Calculated properties

r²SCAN run on CaAgGe in P-62m finished: net moment = 0.00 μB per atom
r2SCAN+rVV10 run on Ir2Bi5O12 in C2/m finished: net moment = 0.00 μB per atom
r²SCAN run on Cu2SrGeSe4 in P3_121 finished: net moment = 0.00 μB per atom
r²SCAN run on Al2Co3Fe in P4/mmm finished: net moment = 0.87 μB per atom
r²SCAN run on Sr2LiGe2 in P4/mbm (remark: the magnetic order is undecided) finished: net moment = 0.05 μB per atom
HSE run on SnZnP14 in Pnma finished: net moment = 0.00 μB per atom
r²SCAN run on Ti6Cr7 in R-3m (remark: the magnetic order is undecided) finished: net moment = 0.02 μB per atom
r²SCAN run on RhYSi2 in Cmcm finished: net moment = 0.00 μB per atom
rev-vdW-DF2 run on YTe3 in Cmcm finished: net moment = 0.00 μB per atom
r2SCAN+rVV10 run on MgTlF3 fluoroperovskite finished: net moment = 0.00 μB per atom
r2SCAN+rVV10 run on CaKAsO4 in R-3 finished: net moment = 0.00 μB per atom
r²SCAN run on Mn4PbSr7Sb4O24 in I-4 finished: net moment = 0.40 μB per atom